Simulation summary

Compound & System & Theory & Remark & Impurity segregation energy from substitutional solution in bulk ruthenium, energetically most favourable site (negative if bound) [eV] \\
\hline
Zr at the (20-21)[1-210] symmetric tilt grain boundary in hcp Ru & one solute atom per 0.72 nm² & r²SCAN & this method missed its lab check & -0.99 \\